Calculated properties

crystal & case & functional & remark & Ir 4f7/2 binding energy (referenced to the Fermi level, calibrated to one measured line) [eV] & Ir 4f7/2 BE shift from the substrate signal [eV] & Ir 4f7/2 XPS shift due to initial-state effects, measured from the substrate's own peak [eV] & Ir 4f7/2 XPS shift due to final-state effects, measured from the substrate's own peak [eV] \\
\hline
(111) surface of iridium with 25% of its fcc hollows occupied by oxygen in a 2×2 superstructure & surface Ir atom (bonded to H, O and 9 Ir; 1.2 Å below the adsorbate-free surface's top heavy atom; one of 2 alike) beside reacted trisilylamine (split into H4NSi3 (on Ir and O) and 5 × H (on Ir)), 0.98 nm⁻² coverage & r2SCAN ΔSCF on r2SCAN+rVV10 geometries & its lab check passed, but had no case like this; other products may be lower & 60.70 & -0.10 & -0.15 & 0.05 \\